| formula | space group | observed | functional | density of electronic states g(E) within roughly 0.2 eV on either side of the Fermi level [states/eV per atom] | avg. Fermi velocity vF [10⁵ m/s] | DOS spin polarization near EF [%] | maximum local spin moment [Bohr magnetons] |
|---|---|---|---|---|---|---|---|
| MnRh | Pm-3m, no. 221 | MnRh (tetragonal CuAu (L1_0) type, P4/mmm): ordered moment = 2.3 μB (for Mn, 77 K, neutron diffraction) | DFT-LDA | 0.767 | 4.378 | 66.63 | 3.161 |